Calculated properties

* yttrium lutetium indium oxide (Y2LuInO) (P4/mmm), at p = 15 GPa: r2SCAN meta-GGA wavenumber of the lowest-lying optical phonon at the Brillouin zone centre (negative if imaginary) 121.2 cm^-1
* Ba5Sr3Au4 intermetallic (Cm): DFT (PBEsol) (remark: doubtful) mixing energy relative to Ba2Au and Sr2Au in the P-3m1 structure 1.516 meV/atom
* RbScZnBr6 (P312): DFT (PBEsol) bulk modulus B 15 GPa
* sodium lithium indium oxide (Na3Li2InO4) (C2): r2SCAN+D3(BJ)-ATM orientationally averaged electronic relative permittivity εr,∞ 3.154, orientationally averaged refractive index in the long-wavelength limit 1.776
* Ti2Ga (Cmcm): DFT (PBEsol) (remark: without LO-TO splitting) highest phonon wavenumber at q = 0 (without LO–TO splitting) 274 cm^-1
* Ca3BiBrCl2 (P4/mmm): rVV10 wavenumber of the lowest-lying optical phonon at the Brillouin zone centre (negative if imaginary) -30.93 cm^-1
* tin germanide (SnGe4) (R3m), uniaxial strain ε = -0.8% along [0001]: HSE06 hybrid DFT atomic volume 25.2 Å^3/atom
* hafnium titanium sulfide (HfTi2S6) (P-31m): rVV10 (remark: without LO-TO splitting) highest phonon wavenumber at q = 0 (without LO–TO splitting) 332 cm^-1